Within DFT-PBEsol, a F atom occupying a C lattice site in 4H-SiC (4H polytype, hexagonal (h) C site, neutral, 1 unpaired electron, F relaxed off the site) (remark: from a small supercell, whose images affect the defect strongly) is found to have a closest F···Si contact distance among Si atoms adjacent to F or to its site before relaxation of 1.72 Å, a fluorine–silicon separation (2nd closest Si atom neighbouring F or its initial position) of 2.05 Å and a fluorine–silicon separation for the 3rd to 4th closest Si atoms in the combined coordination environment of F and its starting site of 2.46 Å.